Simulation summary

We ran BLYP on tetragonal NiFe2As (I4/mmm) and found that its mean density of states in a window of roughly ±0.2 eV centred on E_F is 0.719 states/eV per atom, its Fermi-surface average of v_F is 2.943 10⁵ m/s, its spin polarisation in the vicinity of the Fermi level is -14.12 % and its largest local spin magnetic moment μ_spin is 2.468 Bohr magnetons.